{"compound": "TaTiCo3Cu", "space_group": "R3m", "method": "HISS+SOC", "theoretical band gap [eV]": 0.00}
{"compound": "Ti2VPtN", "space_group": "P4/mmm", "system": "-1.5% biaxial strain in the (110) plane, other dimensions held", "method": "PBEsol", "theoretical band gap [eV]": 0.00}
{"compound": "In2Al4P3As3", "space_group": "P3m1", "method": "revPBE0", "theoretical band gap [eV]": 2.17}
{"compound": "TiW", "space_group": "Cmmm, orthorhombic", "method": "PBEsol", "theoretical band gap [eV]": 0.00}
{"compound": "Sc5GaN6", "space_group": "C2/m, monoclinic", "system": "(001) plane strained biaxially by +2%", "method": "evGW0@PBEsol", "theoretical band gap [eV]": 1.63}
{"compound": "SrSnZr2O6", "space_group": "R3, rhombohedral", "method": "r2SCAN", "theoretical band gap [eV]": 3.33}
{"compound": "CoPtNiSi3", "space_group": "Pmm2", "system": "-0.5% biaxial strain in the (100) plane", "method": "TPSS", "theoretical band gap [eV]": 0.00}
{"compound": "Al6N3P2As", "space_group": "Pmm2, orthorhombic", "method": "HSE06", "theoretical band gap [eV]": 0.00}
{"compound": "Li5PS", "space_group": "P4/mmm", "method": "r2SCAN", "theoretical band gap [eV]": 1.95}
{"compound": "Ga2Sc3N5", "space_group": "C2/m, monoclinic", "method": "HSE06", "theoretical band gap [eV]": 2.22}
{"compound": "BaYGe2", "space_group": "Cmcm, orthorhombic", "method": "HSE06", "theoretical band gap [eV]": 0.00}
{"compound": "NiAgCuAl", "space_group": "Pmmm, orthorhombic", "system": "biaxially strained by +3% in the (001) plane, cell otherwise fixed", "method": "r2SCAN", "theoretical band gap [eV]": 0.00}